Simulation summary

At the r²SCAN level, WPt3 intermetallic (P4/mmm) shows a D_calc of 20.80 g/cm^3, an average nearest-neighbor distance ⟨d_NN⟩ of 2.745 Å, a unit-cell edge length a of 2.773 Å, a unit-cell parameter c of 7.987 Å and an average distance from the Pt site to its 12 nearest neighbors of 2.804 Å. According to r²SCAN, molybdenum zirconium nitride (Mo4ZrN4) (I4/m) has a D_calc of 8.805 g/cm^3, an average nearest-neighbor distance ⟨d_NN⟩ of 2.162 Å, a unit-cell edge length a of 6.847 Å, a unit-cell parameter c of 4.273 Å and an average distance from the Zr site to its 4 nearest neighbors of 2.246 Å.